1. intermetallic EuCu in P6_3/mmc, no. 194: PBEsol density of states within about 0.2 eV of the Fermi level 1.557 states/eV per atom, spin polarisation near the Fermi level 67.66 %, shear modulus (Hill average) 13.27 GPa, Young's modulus (Hill average) 34.30 GPa, elastic constant C11 66.64 GPa, elastic constant C12 32.66 GPa
2. 1T-platinum diselenide in P-3m1, no. 164: AM05 density of states within about 0.2 eV of the Fermi level 0.275 states/eV per atom, mean Fermi velocity 4.616 10⁵ m/s
3. intermetallic TaAg8 in I4/mmm, no. 139, under 2 GPa: r2SCAN density of states within about 0.2 eV of the Fermi level 0.379 states/eV per atom
4. intermetallic Ru3Co2Ag5 in R-3m, no. 166: r2SCAN density of states within about 0.2 eV of the Fermi level 0.712 states/eV per atom, spin polarisation near the Fermi level -66.95 %, largest spin moment on one atom 2.095 μB
5. intermetallic Ba2Zn7Al in P-4m2, no. 115: LDA density of states within about 0.2 eV of the Fermi level 0.675 states/eV per atom
6. intermetallic YZn2Al in P6_3/mmc, no. 194, at the lattice parameters of YPd2Al: r2SCAN density of states within about 0.2 eV of the Fermi level 0.202 states/eV per atom, shear modulus (Hill average) 48.35 GPa, Young's modulus (Hill average) 120.8 GPa, elastic constant C11 152.2 GPa, elastic constant C12 61.43 GPa, elastic constant C13 52.64 GPa
7. molybdenum tungsten germanide (MoW2Ge) in Ama2, no. 40: mBEEF density of states within about 0.2 eV of the Fermi level 0.467 states/eV per atom
8. tungsten tetraboride in Immm, no. 71, strained +3.38% in shear between [100] and [010]: HISS+SOC density of states within about 0.2 eV of the Fermi level 0.054 states/eV per atom, energy relative to the unstrained cell 9.664 meV/atom, shear stress 11.12 GPa